* Pca2_1 Hf0.5Zr0.5O2 (101) slab in vacuum (6 cation layers), polar axis c, Hf and Zr in alternate planes, with 1 × (F⁻ added on the positive face and O replaced by F on the negative face) per 37 Å² cell: r²SCAN+rVV10 (remark: not checked against measurements) mean bond length of F bound to 1 cation (at the polarization's negative face) 1.91 Å, mean Bader charge of F bound to 1 cation (at the polarization's negative face) -0.71 e, mean bond length of oxygen with 3 cation neighbours on the negatively polarised face 2.12 angstrom, average partial charge (Bader) of O with cation coordination number 3 at the negative polar surface -1.31 e